Calculated properties

| Compound | Space group | Theory | Result |
|---|---|---|---|
| K<sub>3</sub>LiPa<sub>2</sub>S<sub>6</sub> | C2/m | r2SCAN+rVV10 | electron m* at 8° relative to the a–b plane normal 3.5 m₀; effective mass m<sub>n</sub>* for electrons 8° away from the a axis 6.7 m₀; effective mass of electrons along the crystallographic b axis 9.1 m₀ |
| C<sub>13</sub>H<sub>14</sub>N<sub>3</sub>O<sub>4</sub>P | C2 | r2SCAN+rVV10 | electron effective mass m<sub>e</sub>* along the c direction 3.6 m₀ |
| Cs<sub>3</sub>HI<sub>2</sub> | P-3m1 | r2SCAN+rVV10 | electron mass m* in the basal (ab) plane 0.56 m₀; electron effective mass m<sub>e</sub>* along the c direction 0.50 m₀ |
| BaMgBiH | P3m1 | r2SCAN+rVV10 | electron mass m* in the basal (ab) plane 0.19 m₀; electron effective mass m<sub>e</sub>* along the c direction 1.0 m₀ |
| Ag3TaF8 | C222 | r2SCAN+rVV10 | effective mass of electrons along the crystallographic b axis 0.64 m₀; electron effective mass along [100] 0.88 m₀; electron effective mass m<sub>e</sub>* along the c direction 1.1 m₀ |
| KNiH<sub>9</sub>C<sub>2</sub>O<sub>10</sub> | P-1 | r2SCAN+U | effective mass of electrons at an angle of 2° to [1−10] 7.4 m₀; effective mass of electrons at an angle of 7° to [11−1] 22 m₀; effective mass of electrons at an angle of 2° to [101] 40 m₀ |
| BaNiAtO6 | C2 | r2SCAN+U | effective mass of electrons at an angle of 23° to [101] 1.8 m₀; effective mass of electrons along the crystallographic b axis 4.3 m₀; effective mass of electrons at an angle of 18° to [10−1] 8.1 m₀ |
| anhydrite (anhydrous calcium sulfate) | - | r2SCAN meta-GGA | electron effective mass along [100] 0.49 m₀; electron effective mass m<sub>e</sub>* along the c direction 0.55 m₀; effective mass of electrons along the crystallographic b axis 0.57 m₀ |